{"formula": "anti-rutile Ti2N", "case": "vanadium-for-Ti substitution, 6.25% V", "xc": "SCAN+rVV10", "density of states within about 0.4 eV of the Fermi level [states/eV per atom]": 0.477}
{"formula": "monoclinic MoPt4Ni3", "sg": "C2/m, no. 12", "case": "neutral Pt-on-Ni antisite (next to 4 Ni and 8 Pt), 32-atom cell", "xc": "vdW-DF-cx", "density of states within about 0.4 eV of the Fermi level [states/eV per atom]": 1.336, "spin polarisation near the Fermi level [%]": -8.69, "net spin moment of the cell [μB]": 2.267, "largest spin moment on one atom [μB]": 0.315}
{"formula": "tetragonal Au2CuIn2Sn", "sg": "P-4m2, no. 115", "case": "Pt-for-Cu substitution, 1 in 4", "xc": "r²SCAN", "density of states within about 0.4 eV of the Fermi level [states/eV per atom]": 0.369}
{"formula": "hexagonal YRuP", "sg": "P-62m, no. 189", "case": "neutral Ru monovacancy, 27-atom cell", "xc": "LDA", "density of states within about 0.4 eV of the Fermi level [states/eV per atom]": 0.366}
{"formula": "hexagonal Ba5Al6", "sg": "P-6m2, no. 187", "case": "neutral Ba monovacancy (16-fold site), 33-atom cell", "xc": "GGA-PBEsol", "density of states within about 0.4 eV of the Fermi level [states/eV per atom]": 0.738}
{"formula": "epsilon-FeSi-type NiSi", "case": "Cu-for-Ni substitution, 1 in 16", "xc": "HSE", "remark": "doubtful: the average over energy may be far from the value at the Fermi level itself, and can even change the other way", "density of states within about 0.4 eV of the Fermi level [states/eV per atom]": 0.264}
{"formula": "trigonal Y3PdAuAgIn3", "sg": "P3, no. 143", "case": "neutral Y-on-In antisite, 27-atom cell", "xc": "r²SCAN", "density of states within about 0.4 eV of the Fermi level [states/eV per atom]": 0.467}
{"formula": "tetragonal Ti3TaRu3Co", "sg": "P4mm, no. 99", "case": "neutral Co-on-Ru antisite (next to 1 Co, 5 Ru and 8 Ti), 32-atom cell", "xc": "r²SCAN", "density of states within about 0.4 eV of the Fermi level [states/eV per atom]": 0.415, "spin polarisation near the Fermi level [%]": 38.06, "net spin moment of the cell [μB]": 7.951, "largest spin moment on one atom [μB]": 1.660}